Formula & Space group & Method & Result \\
\hline
CoFe₂Cr & P4/mmm & DFT (r2SCAN) & average QTAIM charge of Cr 0.60 e; average QTAIM charge of Fe -0.08 e; average QTAIM charge of Co -0.44 e \\
ReK₂CsO₄ & I4̄ & DFT (r2SCAN) & average QTAIM charge of Cs 0.83 e; average QTAIM charge of K 0.86 e; average QTAIM charge of Re 2.12 e; average QTAIM charge of O -1.17 e \\
In₂Pt₄HfSc & P6̄m2 & DFT (r2SCAN) & average QTAIM charge of Sc 1.72 e; average QTAIM charge of Hf 1.93 e; average QTAIM charge of Pt -1.26 e; average QTAIM charge of In 0.69 e \\
LaCa₅S₆ & C2/m & DFT (r2SCAN) & average QTAIM charge of Ca 1.49 e; average QTAIM charge of La 1.78 e; average QTAIM charge of S -1.54 e \\
ZnV3(P2O7)2 & P21/c & r2SCAN+U & average QTAIM charge of Zn 1.47 e; average QTAIM charge of V 1.58 e; average QTAIM charge of P 3.88 e; average QTAIM charge of O -1.55 e \\
Ir₃Ti₂Hf₃ & P6₃/mcm & DFT (r2SCAN) & average QTAIM charge of Hf 1.43 e; average QTAIM charge of Ti 1.34 e; average QTAIM charge of Ir -2.32 e \\
IrHg₂Li₂O₆ & C2/m & DFT (r2SCAN) & average QTAIM charge of Li 0.90 e; average QTAIM charge of Hg 0.93 e; average QTAIM charge of Ir 2.25 e; average QTAIM charge of O -0.99 e \\
FeB4 & Immm & DFT (r2SCAN) & average QTAIM charge of Fe 0.53 e; average QTAIM charge of B -0.13 e \\